Calculated properties

CuEuFS (P4/nmm), uniaxially strained by +1% along [001] | HSE06 | max. atomic spin moment m_s 6.707 μB